Compound  Space group  Case  Functional  Mean density of states in a window of roughly ±0.2 eV centred on EF [states/eV per atom]
(101̄1)-oriented ScHf₂Zr₄ surface  R3̄m  8.2 Å thick  GGA-PBEsol  1.442